Computed values

crystal; symmetry; system; functional; remark; VBM depth below vacuum [eV]
SnCaF₆(001) surface; Fm-3m, no. 225; 12.7 Å thick; DFT (PBEsol); -; 9.23
SrGe₂I₆; -; neutral antisite Ge on the I sublattice (GeI) (next to 1 Ge and 2 Sr) in a sheet, periodic cell with 27 atoms; r2SCAN meta-GGA; -; 5.49
RbBi2Br7; P-1; (110) surface, 12.7 Å film; DFT-LDA; -; 5.59
ordered In₀.₅Ga₀.₅P(110) surface; Pmc2₁, no. 26; 10.3 Å thick; HSE06 hybrid DFT; -; 5.62
GaVO₃(010) surface; Cmcm, no. 63; 12.1 Å thick; HSE06 hybrid DFT; not the ground state; 5.30
PdSrTe(11-20) surface; P-6m2, no. 187; 9.2 Å thick; r2SCAN meta-GGA; -; 3.82
In₂BiSbTe₆; -; 2D sheet; TASK; doubtful; 5.10
Zn₂MgF₆(10-10) surface; P-31m, no. 162; 13.3 Å thick; HSEsol; -; 9.29
Li₂RbF₃(100) surface; I4/mmm, no. 139; 3.8 Å thick; WC; -; 6.78
barium zinc oxysulfide(110) surface; Pca2₁, no. 29; 10.2 Å thick; GAM; -; 4.22
Al₂SiS(110) surface; I-42d, no. 122; 15.7 Å thick; SCAN+rVV10; -; 5.29
gallium orthovanadate(001) surface; C2/m, no. 12; 6.2 Å thick; DFT (PBEsol); -; 7.00
CdPb₃SSe₃(010) surface; Cm, no. 8; 4.2 Å thick; HLE16; -; 6.00
SnMn₂F₆(11-20) surface; P-31m, no. 162; 5.5 Å thick; HSE06 hybrid DFT; -; 6.76
BeSiSb₂(110) surface; I-42d, no. 122; 12.3 Å thick; HSE06 hybrid DFT; -; 5.08
Cu2GeSSe2; Cmc21; (100) surface, 5.8 Å film; r2SCAN meta-GGA; -; 5.25